compound  space group  case  theory  remark  surface energy σ [J/m²]
Ti6Fe7Al16  Fm-3m  (210) surface  DFT (r2SCAN)  -  2.02
Sc<sub>4</sub>As<sub>3</sub>Se  Cmmm  (010) surface  r2SCAN+rVV10  -  0.87
K<sub>2</sub>Zn<sub>3</sub>Se<sub>4</sub>  Ibam  (001) surface  r2SCAN+rVV10  -  0.37
tetragonal Sr8BiAl11O24Se2 (201) surface  P-4  -  DFT (r2SCAN)  perhaps lowered by a distortion  1.09
Na<sub>2</sub>ZnSiO<sub>4</sub>  Pc  (100) surface  DFT (r2SCAN)  -  0.91
HoCuAl  P-62m  (10-10) surface  DFT (r2SCAN)  -  1.59
Ag<sub>2</sub>ZnGeTe<sub>4</sub>  I-42m  (001) surface  DFT (r2SCAN)  -  0.27
PtCrSbO<sub>6</sub>  P4<sub>2</sub>nm  (111) surface  DFT (r2SCAN)  may be polar  1.66
LiRu3Al4  Im-3m  (211) surface  DFT (r2SCAN)  -  2.21
CuZnAuSnSe<sub>4</sub>  I-4  (101) surface  r2SCAN+rVV10  perhaps lowered by a distortion  0.42
Ba<sub>2</sub>Sn<sub>3</sub>S<sub>8</sub>  C2/m  (31-1) surface  DFT (r2SCAN)  -  0.26
Sc<sub>5</sub>As<sub>4</sub>Te  P6<sub>3</sub>/mmc  (10-12) surface  r2SCAN+rVV10  -  1.37
GdPt<sub>2</sub>Sn  P6<sub>3</sub>/mmc  (20-23) surface  DFT (r2SCAN)  -  1.30
Ti<sub>4</sub>VSi<sub>3</sub>  I4/mcm  (100) surface  DFT (r2SCAN)  -  2.54
BaPt<sub>2</sub>Ga<sub>3</sub>  Cmcm  (010) surface  DFT (r2SCAN)  -  0.89
TbAsO4  I41/amd  (310) surface  DFT (r2SCAN)  -  0.90
Ti<sub>2</sub>TaTl  Cmcm  (100) surface  DFT (r2SCAN)  -  1.77
Mn<sub>16</sub>SnSi<sub>15</sub>O<sub>48</sub>  P1  (11-1) surface  r2SCAN+U  -  0.84
Co<sub>7</sub>Pd<sub>24</sub>Pb  Pm-3m  (110) surface  DFT (r2SCAN)  -  1.65
V<sub>5</sub>Ge<sub>3</sub>B  P6<sub>3</sub>/mcm  (11-20) surface  DFT (r2SCAN)  -  2.02
ordered Zr<sub>0.25</sub>Ti<sub>0.75</sub>  P6<sub>3</sub>/mmc  (21-31) surface  DFT (PBEsol)  -  2.10
NaSrP  P-62m  (10-10) surface  DFT (r2SCAN)  -  0.78
antiperovskite Pr<sub>3</sub>InN  -  (100) surface  DFT (r2SCAN)  -  0.99
tetragonal PrCu2Ge2 (1 0 2)  I4/mmm  -  DFT (r2SCAN)  -  1.22
Cs<sub>2</sub>Cd<sub>2</sub>O<sub>3</sub>  P2<sub>1</sub>/c  (010) surface  DFT (r2SCAN)  -  0.45
La<sub>8</sub>Sc<sub>7</sub>AlO<sub>24</sub>  P-1  (021) surface  DFT (r2SCAN)  -  1.24
Cs<sub>3</sub>AcF<sub>6</sub>  P2<sub>1</sub>/c  (011) surface  DFT (r2SCAN)  -  0.23
Zr3N  P63/mmc  (21-30) surface  DFT (r2SCAN)  perhaps lowered by a distortion  1.89
Tl2Zr3Se6  C2/m  (001) surface  DFT (r2SCAN)  -  0.14
Fe<sub>7</sub>Ni<sub>5</sub>  Cmmm  (061) surface  DFT (r2SCAN)  -  2.30
PtICl  P-1  (110) surface  DFT (r2SCAN)  -  0.04
delta-AuSn  P6<sub>3</sub>/mmc  (10-12) surface  RPBE  -  0.41